{"formula": "monoclinic Ta2O5", "sg": "C2/m", "case": "(010)-plane biaxial strain: -2.25%, cell clamped out of plane", "xc": "GGA-PBEsol", "mean electron effective mass [m_e]": 0.69}
{"formula": "cubic FeMg2H6", "sg": "Fm-3m", "xc": "PBE0", "calculated smallest direct gap [eV]": 4.658}
{"formula": "orthorhombic BiN2F5", "sg": "Immm", "xc": "rev-vdW-DF2", "calculated band gap [eV]": 2.1}
{"formula": "tetragonal Al2Ru", "sg": "I4/mmm", "case": "uniaxial [001] strain of +1%", "xc": "revTPSS", "energy relative to the unstrained cell [meV/atom]": 0.904, "uniaxial stress, positive in tension [GPa]": 2.142}
{"formula": "trigonal Pb4S2SeTe", "sg": "P3m1", "xc": "GGA-PBEsol", "volume [Å³/atom]": 35}
{"formula": "rhombohedral Bi3Se4", "sg": "R-3m", "xc": "HSE", "calculated band gap [eV]": 0.0}
{"formula": "Cr4AgZnS8", "sg": "F-43m", "xc": "GGA-PBEsol", "lowest optical phonon at the zone centre (negative if imaginary) [cm⁻¹]": 88.46}
{"formula": "monoclinic Ti3Se4", "sg": "C2/m", "case": "+1.2% shear, axes [010] and [001]", "xc": "GGA-PBEsol", "density of states within about 0.2 eV of the Fermi level [states/eV per atom]": 0.844, "spin polarisation near the Fermi level [%]": 7.53, "energy relative to the unstrained cell [meV/atom]": 0.427, "shear stress [GPa]": 0.608}
{"formula": "WTaMoCo5", "sg": "Cm", "xc": "PET-OMat-S (machine-learned potential)", "formation energy [eV/atom]": 0.0}
{"formula": "tetragonal GaCu2AgSe4", "sg": "I-42m", "xc": "PET-OMat-S (machine-learned potential)", "remark": "without LO-TO splitting", "highest zone-center phonon frequency [cm-1]": 227}
{"formula": "rhombohedral Al5In2Sb6As", "sg": "R3m", "case": "-1.5% isotropic strain within the (0001) plane", "xc": "HSE", "strain normal to the (0001) plane [%]": 0.811}
{"formula": "IrPtAg2Al4", "sg": "P4mm", "case": "+3% uniaxial strain along [100], other dimensions held", "xc": "r²SCAN", "density of states within about 0.2 eV of the Fermi level [states/eV per atom]": 0.292, "energy relative to the unstrained cell [meV/atom]": 8.105, "uniaxial stress, positive in tension [GPa]": 5.092}
{"formula": "rhombohedral TlKCl2", "sg": "R-3m", "xc": "LDA", "bulk modulus [GPa]": 28}
{"formula": "HgHF", "sg": "P4/nmm", "xc": "GAM", "formation energy [eV/atom]": -0.3}
{"formula": "tetragonal Pd3CoZr8", "sg": "P4/mmm", "case": "at the lattice parameters of Ti8CoPd3", "xc": "GGA-PBEsol", "mean distance to the nearest neighbour [Å]": 2.645, "mean distance from the Zr site to its first shell of neighbours [Å]": 2.879}
{"formula": "tetragonal Mo2CaO4", "sg": "I4_1/amd", "xc": "r²SCAN", "volume [Å³/atom]": 12}